DFT (r2SCAN) predicts that interstitial O in InGaZnO4 (space group P2/m) (with its cations ordered, net spin 1 μB at charge -1 and 0 μB at charge -2) (remark: one charge is never the lowest (negative U); this method missed its lab check) has a transition level above valence band (-1/-2) of 1.41 eV and a transition level below conduction band (-1/-2) of 0.38 eV.
hybrid DFT (HSE06) predicts that interstitial O in amorphous In-Zn oxide (In:Zn = 5:1) (at a site where it rests at charge 0 as a peroxide ion, with O bonded to In at 2.16 Å, In at 2.24 Å, and O bonded to In at 2.16 Å, In at 2.28 Å) (remark: a learned potential made the glass; not checked against measurements, and a related check on crystals missed; one site in one model; includes a lasting rearrangement of the glass) has a transition level above valence band (0/-2) of 1.42 eV.
Experimentally, GaAs (F-43m) has a defect level above the valence band of 0.75 eV (for Cr, 320 K, acceptor, substitutional, DLTS) and a defect level below the conduction band of 0.81 eV (single crystal, for Cr, deep acceptor, thermal activation energy from slope of ln(nT^-3/2), Hall effect vs temperature). hybrid DFT (HSE06) predicts that Cr on Ga's site in zinc-blende GaAs (space group F-43m) (net spin 3 μB at charge 0 and 4 μB at charge -1) has a transition level above valence band (0/-1) of 0.62 eV and a transition level below conduction band (0/-1) of 0.73 eV.
DFT (r2SCAN) predicts that molybdenum interstitial in amorphous Ga2O3 (most stable site in each amorphous cell, cell-averaged) (remark: not checked against measurements; a learned potential made the glass) has a transition level above valence band (+5/+4) of 0.62 eV and a transition level above valence band (+4/+3) of 1.33 eV.
rev-vdW-DF2 predicts that Li adsorbed on free-standing single-layer InSe (remark: depends on the cell's size; such values missed their lab check) has a transition level above valence band (0/-1) of 2.26 eV, a transition level below conduction band (0/-1) of -0.80 eV and a transition level relative to the vacuum level (0/-1) of -3.90 eV.
HISS gives the P_Si-V_O associate in α-quartz O2Si (space group #154) (total magnetic moment 0 μB for q = +1 and 1 μB for q = 0, metastable configuration at q = 0) (remark: this method missed its lab check) a transition level above valence band (+1/0) of 6.41 eV and a transition level below conduction band (+1/0) of 2.56 eV.
DD-r2SCAN gives Sr on Hf's site in monoclinic HfO2 (space group P21/c) (net spin 2 μB at charge +2 and 1 μB at charge +1, in a metastable form at charge +1) (remark: the host itself traps this carrier about as well) a transition level above valence band (+2/+1) of 0.92 eV and a transition level below conduction band (+2/+1) of 5.66 eV.
dielectric-dependent range-separated hybrid r2SCAN predicts that an adatom of O on free-standing puckered monolayer GeSe (remark: the same atoms are lower as another defect; one charge is never the lowest in HSE06 (negative U); such values missed their lab check) has a transition level above valence band (0/-1) of 1.77 eV, a transition level below conduction band (0/-1) of 0.89 eV and a transition level relative to the vacuum level (0/-1) of -3.75 eV.
DD-RSH-CAM predicts that the point defect Cd_In in Al7InN8 (space group #8) (alloy with an ordered atomic arrangement) (remark: a lower state may be missing; this method missed its lab check) has a transition level above valence band (+2/+1) of 0.36 eV, a transition level below conduction band (+2/+1) of 4.86 eV, a transition level above valence band (+1/0) of 0.98 eV, a transition level below conduction band (+1/0) of 4.25 eV, a transition level above valence band (0/-1) of 1.55 eV and a transition level below conduction band (0/-1) of 3.67 eV.
hybrid DFT (HSE06) gives Ti on Se's site in free-standing monolayer 1T-PtSe2 (remark: the same atoms are lower as another defect; such values missed their lab check) a transition level above valence band (+1/0) of -0.13 eV, a transition level below conduction band (+1/0) of 2.11 eV, a transition level relative to the vacuum level (+1/0) of -6.27 eV, a transition level above valence band (0/-1) of 1.31 eV, a transition level below conduction band (0/-1) of 0.67 eV and a transition level relative to the vacuum level (0/-1) of -4.83 eV.
DFT (r2SCAN) gives a vacancy of Si in beta-Si3N4 (space group P63/m) (net spin 1 μB at charge -1 and 0 μB at charge -2) (remark: this method missed its lab check) a transition level above valence band (-1/-2) of 1.13 eV and a transition level below conduction band (-1/-2) of 3.86 eV.
DD-RSH-CAM predicts that the point defect Er_Al in sapphire (Al2O3) (remark: the host's gap may be too wide; the carriers may be the host's own; 4f levels left out) has a transition level above valence band (+1/0) of 1.74 eV, a transition level below conduction band (+1/0) of 8.24 eV, a transition level above valence band (0/-2) of 9.48 eV and a transition level below conduction band (0/-2) of 0.50 eV.